Q: What does WC give for tetragonal SbVO₄ (space group I4₁/a, #88) (remark: doubtful: it includes the strain energy of another functional's geometry)?
A: The heat of formation is -1.90 eV per atom.

Q: What does r²SCAN give for MgAg2GeSe4 (space group Fmm2)?
A: The calculated bandgap is 0.57 eV.